DFT results

Formula & Space group & System & Method & Atomic volume [Å3/atom] \\
\hline
orthorhombic BaAg₂AlSn & Imm2 & - & PET-OMat-S (machine-learned potential) & 26.1 \\
rhombohedral ordered Cd₀.₅Zn₀.₅Te & R3m & - & HSE & 32.1 \\
tetragonal BaMgTl₃ & I4̄m2 & - & GGA-PBEsol & 30.4 \\
orthorhombic ScIn₂AlN₄ & Cmmm & - & HSE & 11.2 \\
HfGe & Cmcm & - & AM05 & 17.7 \\
tetragonal Ti₆Zn₂AlIn₃ & I4mm & - & GGA-PBEsol & 16.8 \\
rhombohedral Mg₂Cd₂HgTe₅ & R3m & P = 1.5 GPa & r2SCAN+rVV10+SOC & 32.9 \\
tetragonal VHfCN & I4₁md & - & GGA-PBEsol & 10.3 \\
Ga3AlBAs5 & Imm2 & - & r²SCAN & 20.9 \\
tetragonal ordered Cd₀.₇₅Zn₀.₂₅Se & I4̄2m & - & r²SCAN & 27.2 \\
hexagonal V₂Cu₃Ir₃ & P6̄m2 & - & PET-MAD-S 1.6 (machine-learned potential) & 13.1 \\
cubic ZrFe₄Pd & F4̄3m & - & WC & 13.1 \\
BaSr3Ni4Si4 & I4mm & +0.75% biaxial strain in the (100) plane & GGA-PBEsol & 23.5 \\
trigonal NiCu₃Ag₂ & P3̄m1 & under uniaxial strain of +2% in the [0001] direction & EAM (force field) & 14.0 \\
rhombohedral Mg₂Sc₂Ag₃ & R3̄m & - & PET-MAD-S 1.6 (machine-learned potential) & 20.6 \\
monoclinic GaAl₃As₃Sb & Cm & biaxially strained by -1.5% in the (100) plane & HSE & 23.8 \\